First-principles data

At the GGA-PBEsol level, the band of the O-H stretch of weakly hydrogen-bonded OH bonded to Si (the higher in wavenumber of 2 such; 2 modes per cell) at the reacting site after the step O-SiMe3* + AlCl3 → O-AlCl2* + SiMe3Cl (earlier: SiMe3(NMe2) binds at O-H and loses NMe2 as HNMe2) on α-cristobalite SiO2(101) with a single-silanol density of 4.9 nm⁻² (1.6 nm² per periodic cell) (remark: not checked against measurements; the product may have lower forms; rough, from few k-points) shows an IR band intensity per simulation cell (sum over both field directions parallel to the surface) of 660 km/mol.